{"compound": "UCoSn5", "space_group": "P4/mmm", "method": "PET-OMat-S (machine-learned potential)", "ΔH_f [eV atom⁻¹]": -0.05}